Calculated properties

ordered Cd0.75Zn0.25Se (Pmm2) | PBE (remark: doubtful) | ε∞ (isotropic average): 8.672
Ba4SO3 (Pm-3m) | PBEsol | ε∞ (isotropic average): 4.656 | orientationally averaged refractive index in the long-wavelength limit: 2.158 | birefringence (ne − no): 0.000
ordered Mg0.5Zn0.5O (P4/mmm) | PBEsol | ε∞ (isotropic average): 4.273 | orientationally averaged refractive index in the long-wavelength limit: 2.067
GaAl3N4 (Pm) | PBEsol | ε∞ (isotropic average): 4.837 | orientationally averaged refractive index in the long-wavelength limit: 2.199
YSiGeTaO8 (I-4) | PBEsol | ε∞ (isotropic average): 4.763 | orientationally averaged refractive index in the long-wavelength limit: 2.182 | birefringence (ne − no): -0.089
Sc2OSSe (P63mc) | PBEsol (remark: doubtful) | ε∞ (isotropic average): 9.617
ordered VCoSn0.25Si0.75 (P-43m) | PBE (remark: doubtful) | ε∞ (isotropic average): 29.71 | orientationally averaged refractive index in the long-wavelength limit: 5.450
ordered Sc0.5In0.5N (I41/amd) | PBEsol | ε∞ (isotropic average): 9.543
double perovskite Ba2LiReO6 | PBE | ε∞ (isotropic average): 4.717 | orientationally averaged refractive index in the long-wavelength limit: 2.172 | birefringence (ne − no): 0.000
NaH3SeO5 (Cc) | PBEsol | ε∞ (isotropic average): 2.431 | orientationally averaged refractive index in the long-wavelength limit: 1.559
Ba2ScGaO4F2 (I4/mmm) | LDA | ε∞ (isotropic average): 4.128 | orientationally averaged refractive index in the long-wavelength limit: 2.032 | birefringence (ne − no): -0.074
Cs2PdCl6 (Fm-3m) | PBEsol | ε∞ (isotropic average): 3.540 | orientationally averaged refractive index in the long-wavelength limit: 1.881 | birefringence (ne − no): 0.000
ordered AlP0.25As0.75 (Cm) | PBE | ε∞ (isotropic average): 9.175 | orientationally averaged refractive index in the long-wavelength limit: 3.029
zinc-blende AlP (F-43m) | PBE+D3(BJ) | ε∞ (isotropic average): 8.114 | orientationally averaged refractive index in the long-wavelength limit: 2.849 | birefringence (ne − no): 0.000 [observed: electronic permittivity 7.4 (cubic), refractive index 3 (zincblende, 300 K)]
ScBi2AlO6 (R3) | PBEsol | ε∞ (isotropic average): 6.271
Al3InGa2N6 (P1) | r²SCAN | ε∞ (isotropic average): 5.093 | orientationally averaged refractive index in the long-wavelength limit: 2.257